optB88-vdW//rev-vdW-DF2 predicts that the reaction Ta(NH)I* + H* → Ta(NH)* + HI* on N-terminated ε-TaN(10-11) (remark: this method puts whole depositions too far uphill) has a ΔE of reaction with adsorbates at infinite separation of 2.58 eV.

RPBE//rev-vdW-DF2 gives CHCHO(a) → C2H2(a) + O(a) on the Rh(111) facet (remark: not checked against measurements) a ΔE of reaction with adsorbates at infinite separation of -0.14 eV.

optB88-vdW//rev-vdW-DF2 gives the reaction CH3NHCCH2* → CH2CNHCH2* + H* on Ru(0001) (remark: not checked against measurements) a ΔE of reaction with adsorbates at infinite separation of -0.12 eV.

RPBE//rev-vdW-DF2 gives CH2NH(a) → CH2N(a) + H(a) on the Mo(110) facet (remark: not checked against measurements) a ΔE of reaction with adsorbates at infinite separation of -0.63 eV.

rev-vdW-DF2 gives the decomposition of surface-bound CHCC to surface-bound CH and C2 on silicon-terminated NbSi2(10-12) (remark: not checked against measurements; the surface itself rearranges) a ΔE of reaction with adsorbates at infinite separation of 0.43 eV.

rev-vdW-DF2//r2SCAN+rVV10 gives the reaction PCl2* → PCl* + Cl* (decomposition of an adsorbed fragment; the group's Cl moves to a surface Si atom that is two bonds from its site, and its P atom bonds to a surface Si atom that is two bonds from its site) at the two atoms of one dimer (Si-PCl2 and Si-Cl) on clean Si(001)-(2×1) apart from the reaction site (2.36 nm² surface cell) (remark: not checked against measurements; a bare dimer is flat rather than buckled in some state) a ΔE_rxn of -0.69 eV and a reaction energy to the product at the most stable site found of -1.14 eV.

optB88-vdW//r2SCAN+rVV10 predicts that the reaction MoCl5 → MoCl4* + Cl* at a full inhibitor layer of aniline (bound by aniline → C6H6N* + H*; 1.7 per nm²), less one molecule per cell, on bare noncrystalline HfO2 (1.19 nm² supercell) (remark: not checked against measurements; one patch of a glass that a learned potential made; the reference layer relaxed to a lower form) has an E(adsorbed products) − E(separated reactants) of -2.80 eV.

optB88-vdW//rev-vdW-DF2 predicts that the reaction Ir(MeCp)(chd)* → Ir(MeCp)* + chd* on Ir(111) (chd: 1,3-cyclohexadiene) (remark: this method puts whole depositions too far uphill) has a ΔE of reaction with adsorbates at infinite separation of -3.00 eV.